Si(111) whose top-layer Si atoms each carry one H, etch step (*Si)GeH(OH)2 → *SiH + Ge(OH)2(g) (Ge(OH)2 leaving), 1.15 nm^2 surface supercell
functional: ωB97M-V//r2SCAN+rVV10
remark: r2SCAN+rVV10 missed its lab check on desorption
reaction energy to the separated products: 0.58 eV
desorption energy of the product molecule: 0.21 eV

initially bare monoclinic HfO2(-111), after adsorbing 6.9 HF per nm², 1.31 nm² cell
functional: r2SCAN+rVV10
remark: a rebuilt layer, which a real surface needn't reach; from a provisional projection
mean ICOHP of the intact O–Hf back bonds before modification, for surface O bonded to 1 H of the added atoms: -4.36 eV
ICOHP_avg,after of retained O–Hf back bonds for surface O coordinated by 1 added H: -3.21 eV